Simulation summary

tetragonal MgIn2SnAs4 [I-42m], under 2 GPa pressure
functional: DFT-HSE06
change in cell volume: -3.282 %

Nb2Ni4Al3Ge3 [I4/mmm], at 20 GPa
functional: DFT-r2SCAN
change in cell volume: -9.224 %